r2SCAN+rVV10 run on a shorted capacitor of tetragonal (P4mm) PbZr0.5Ti0.5O3 (001) between Cu(001) electrodes, 17 cation planes thick, ending in PbO, ordered alloy, fcc Cu strained to fit the film, single domain, at the interface that the polarization points toward (remark: not checked against measurements; an interface reacted) finished: density of atomic contacts across the interface between film-side Pb and electrode-side Cu = 12.6 per nm², smallest interatomic separation between film-side Pb and electrode-side Cu = 2.69 Å, mean contact distance d(Pb_film–Cu_electrode) = 2.79 Å